Calculations on a Si dangling bond (backed by two Si and one Ge, a centre of the Pb family) with added H near the interface of SiO2 on Si0.5Ge0.5(001) strained to Si (0.9 Å into the Si0.5Ge0.5 from interface 1) with r2SCAN meta-GGA (remark: one site in one model; a lower structure may be missing; the same calculation in HSE06 missed its lab check) yield a binding energy (positive if bound) relative to interstitial H 8.4 Å into the Si0.5Ge0.5 (Fermi level at the VBM of Si0.5Ge0.5) of 2.58 eV, a binding energy (positive if bound) relative to interstitial H 8.4 Å into the Si0.5Ge0.5 (Fermi level at mid-gap of Si0.5Ge0.5) of 2.34 eV and a binding energy (positive if bound) relative to interstitial H 8.4 Å into the Si0.5Ge0.5 (Fermi level at the CBM of Si0.5Ge0.5) of 1.92 eV.